Computed values

formula; space group; functional; remark; energy of mixing from Ce2Pt2In and Ce2Cu2In in the P4/mbm structure [meV/atom]
Ce₄Cu₃PtIn₂; Amm2, #38; HSE06; doubtful: it includes the strain energy of another functional's geometry; -18.30